Computed values

Task: estimate the r2SCAN meta-GGA result for Ga_{Zr}-V_{O} in monoclinic ZrO2 (P21/c, #14) (q = +1, 3-fold coordinated O site, host O–Zr bond lengths 2.05–2.16 Å) (remark: such values missed their lab check).
Answer: initial-state O 1s binding-energy shift from the perfect crystal (one atom 3.1 Å from the defect's centre, the higher in value of 2 sorts there) 0.24 eV, initial-state O 1s binding-energy shift from the perfect crystal (one atom 3.2 Å from the defect's centre) 0.20 eV, initial-state O 1s binding-energy shift from the perfect crystal (one atom 3.6 Å from the defect's centre, the lower in value of 2 sorts there) 0.33 eV, initial-state O 1s binding-energy shift from the perfect crystal (one atom 3.6 Å from the defect's centre, the higher in value of 2 sorts there) 0.42 eV, initial-state O 1s binding-energy shift from the perfect crystal (one atom 3.8 Å from the defect's centre) 0.16 eV and initial-state O 1s binding-energy shift from the perfect crystal (one atom 3.9 Å from the defect's centre) 0.25 eV

Q: What does r2SCAN meta-GGA give for P_{Si}-Zr_{Si} in low quartz (SiO2) (charge state +1) (remark: such values missed their lab check)?
A: The initial-state O 1s binding-energy shift from the perfect crystal (one atom 0.6 Å from the defect's centre) is 1.82 eV, the initial-state O 1s binding-energy shift from the perfect crystal (one atom 2.3 Å from the defect's centre) is 2.28 eV, the initial-state O 1s binding-energy shift from the perfect crystal (one atom 2.6 Å from the defect's centre, the lower in value of 2 sorts there) is 0.56 eV, the initial-state O 1s binding-energy shift from the perfect crystal (one atom 2.6 Å from the defect's centre, the higher in value of 2 sorts there) is 2.31 eV, the initial-state O 1s binding-energy shift from the perfect crystal (one atom 2.9 Å from the defect's centre, the lower in value of 2 sorts there) is 0.53 eV and the initial-state O 1s binding-energy shift from the perfect crystal (one atom 2.9 Å from the defect's centre, the higher in value of 2 sorts there) is 2.23 eV.

Task: estimate the r2SCAN meta-GGA result for Si on Hf's site next to Si on Hf's site in HfZrO4 (Pc) (polar orthorhombic phase, Hf and Zr in alternate (001) planes, charge 0) (remark: such values missed their lab check).
Answer: initial-state O 1s binding-energy shift from the perfect crystal (one atom 3.7 Å from the defect's centre, the higher in value of 2 sorts there) 0.05 eV, initial-state O 1s binding-energy shift from the perfect crystal (one atom 4.9 Å from the defect's centre) 0.09 eV and initial-state O 1s binding-energy shift from the perfect crystal (one atom 5.9 Å from the defect's centre) -0.31 eV

Q: What does r2SCAN meta-GGA give for Hf_{In}-Zn_{Ga} in monoclinic InGaZnO4 (P2/m, #10) (Ga and Zn arranged in rows, 0 charge state, 6-fold oxygen-coordinated In site, bond lengths 2.17 to 2.23 Å) (remark: such values missed their lab check)?
A: The initial-state O 1s binding-energy shift from the perfect crystal (mean over 2 atoms 1.3 Å from the defect's centre) is -0.38 eV, the initial-state O 1s binding-energy shift from the perfect crystal (mean over 2 atoms 2.8 Å from the defect's centre) is -0.14 eV, the initial-state O 1s binding-energy shift from the perfect crystal (mean over 2 atoms 3.0 Å from the defect's centre) is -0.45 eV, the initial-state O 1s binding-energy shift from the perfect crystal (mean over 2 atoms 3.1 Å from the defect's centre) is -0.12 eV, the initial-state O 1s binding-energy shift from the perfect crystal (one atom 3.6 Å from the defect's centre) is -0.01 eV and the initial-state O 1s binding-energy shift from the perfect crystal (one atom 4.0 Å from the defect's centre) is -0.08 eV.

Q: What does r2SCAN meta-GGA give for interstitial H next to interstitial H in Si2N2O (Cmc21) (charge 0) (remark: such values missed their lab check)?
A: The initial-state O 1s binding-energy shift from the perfect crystal (one atom 2.4 Å from the defect's centre, the lower in value of 2 sorts there) is -0.15 eV, the initial-state O 1s binding-energy shift from the perfect crystal (one atom 2.4 Å from the defect's centre, the higher in value of 2 sorts there) is -0.01 eV, the initial-state N 1s binding-energy shift from the perfect crystal (mean over 2 atoms 2.6 Å from the defect's centre) is -0.09 eV, the initial-state Si 2p binding-energy shift from the perfect crystal (mean over 2 atoms 2.9 Å from the defect's centre) is 0.01 eV, the initial-state O 1s binding-energy shift from the perfect crystal (one atom 2.9 Å from the defect's centre) is 0.06 eV and the initial-state N 1s binding-energy shift from the perfect crystal (mean over 2 atoms 2.9 Å from the defect's centre) is 0.03 eV.

Q: What does r2SCAN meta-GGA give for a Ti_{Y} center in cubic Y2O3 (Ia-3, #206) (charge state +1, at the Y site with 6 O neighbors at 2.28 Å) (remark: such values missed their lab check)?
A: The initial-state O 1s binding-energy shift from the perfect crystal (mean over 6 atoms 2.0 Å from the defect's centre) is 0.61 eV.

Q: What does r2SCAN meta-GGA give for Al_{Hf}-N_{O} in m-HfO2 (q = +2, 3-fold coordinated O site, host O–Hf bond lengths 2.04–2.14 Å) (remark: such values missed their lab check)?
A: The initial-state O 1s binding-energy shift from the perfect crystal (one atom 3.4 Å from the defect's centre, the 3rd highest in value of 3 sorts there) is 0.37 eV, the initial-state O 1s binding-energy shift from the perfect crystal (one atom 3.4 Å from the defect's centre, the 2nd highest in value of 3 sorts there) is 0.51 eV, the initial-state O 1s binding-energy shift from the perfect crystal (one atom 3.4 Å from the defect's centre, the highest in value of 3 sorts there) is 0.85 eV, the initial-state O 1s binding-energy shift from the perfect crystal (one atom 4.1 Å from the defect's centre) is 0.36 eV and the initial-state O 1s binding-energy shift from the perfect crystal (one atom 5.4 Å from the defect's centre) is 0.73 eV.

Q: What does r2SCAN meta-GGA give for V_{Al}-V_{O} in corundum (Al2O3) (charge state -1) (remark: such values missed their lab check)?
A: The initial-state O 1s binding-energy shift from the perfect crystal (one atom 3.0 Å from the defect's centre, the higher in value of 2 sorts there) is -0.09 eV, the initial-state O 1s binding-energy shift from the perfect crystal (one atom 3.2 Å from the defect's centre) is 0.25 eV and the initial-state O 1s binding-energy shift from the perfect crystal (one atom 3.4 Å from the defect's centre) is 0.32 eV.

Task: estimate the r2SCAN meta-GGA result for Al_{Ge}-V_{O} in rutile GeO2 (charge state +1) (remark: such values missed their lab check).
Answer: initial-state O 1s binding-energy shift from the perfect crystal (one atom 4.7 Å from the defect's centre) 0.80 eV

Q: What does r2SCAN meta-GGA give for N_{O}-Nb_{Sn} in rutile SnO2 (P42/mnm, #136) (charge state 0) (remark: such values missed their lab check)?
A: The initial-state O 1s binding-energy shift from the perfect crystal (mean over 2 atoms 3.8 Å from the defect's centre) is -0.07 eV.

Q: What does r2SCAN meta-GGA give for a vacancy of O in bixbyite In2O3 (Ia-3) (charge +2) (remark: such values missed their lab check)?
A: The initial-state O 1s binding-energy shift from the perfect crystal (one atom 3.7 Å from the defect's centre) is 0.76 eV.

Task: estimate the r2SCAN meta-GGA result for a F_{O} center in rutile TiO2 (charge state +1) (remark: such values missed their lab check).
Answer: initial-state O 1s binding-energy shift from the perfect crystal (one atom 2.5 Å from the defect's centre) -0.05 eV, initial-state O 1s binding-energy shift from the perfect crystal (mean over 4 atoms 2.7 Å from the defect's centre) -0.01 eV, initial-state O 1s binding-energy shift from the perfect crystal (mean over 4 atoms 2.8 Å from the defect's centre) 0.00 eV, initial-state O 1s binding-energy shift from the perfect crystal (mean over 2 atoms 2.9 Å from the defect's centre) 0.01 eV, initial-state O 1s binding-energy shift from the perfect crystal (mean over 2 atoms 3.3 Å from the defect's centre) -0.08 eV and initial-state O 1s binding-energy shift from the perfect crystal (mean over 2 atoms 3.9 Å from the defect's centre) 0.23 eV

Task: estimate the r2SCAN meta-GGA result for Ga_{Zn}-Na_{Zn} in B4 ZnO (charge state 0) (remark: such values missed their lab check).
Answer: initial-state O 1s binding-energy shift from the perfect crystal (one atom 3.6 Å from the defect's centre, the higher in value of 2 sorts there) 0.03 eV

Task: estimate the r2SCAN meta-GGA result for a Ge_{Hf} center in hafnon (HfSiO4) (charge state 0) (remark: such values missed their lab check).
Answer: initial-state O 1s binding-energy shift from the perfect crystal (mean over 2 atoms 1.9 Å from the defect's centre) 0.62 eV, initial-state O 1s binding-energy shift from the perfect crystal (mean over 2 atoms 2.0 Å from the defect's centre, the lower in value of 2 sorts there) 0.43 eV, initial-state O 1s binding-energy shift from the perfect crystal (mean over 2 atoms 2.0 Å from the defect's centre, the higher in value of 2 sorts there) 0.49 eV and initial-state O 1s binding-energy shift from the perfect crystal (mean over 2 atoms 2.7 Å from the defect's centre) -0.71 eV

Q: What does r2SCAN meta-GGA give for V_{Sc}-H_{i} in cubic Sc2O3 (q = -2, 6-fold coordinated Sc site, host Sc–O bond lengths 2.08–2.16 Å) (remark: such values missed their lab check)?
A: The initial-state O 1s binding-energy shift from the perfect crystal (one atom 3.7 Å from the defect's centre) is -0.31 eV.

Task: estimate the r2SCAN meta-GGA result for Ge on Ga's site next to interstitial O in β-Ga2O3 (C2/m) (charge -1, on the Ga site with 4 O at 1.84 to 1.87 Å) (remark: such values missed their lab check).
Answer: initial-state O 1s binding-energy shift from the perfect crystal (one atom 3.0 Å from the defect's centre, the lower in value of 2 sorts there) -0.61 eV, initial-state O 1s binding-energy shift from the perfect crystal (one atom 3.0 Å from the defect's centre, the higher in value of 2 sorts there) -0.45 eV, initial-state O 1s binding-energy shift from the perfect crystal (one atom 3.5 Å from the defect's centre) -0.07 eV, initial-state O 1s binding-energy shift from the perfect crystal (one atom 4.2 Å from the defect's centre) -0.75 eV and initial-state O 1s binding-energy shift from the perfect crystal (one atom 4.7 Å from the defect's centre) -0.77 eV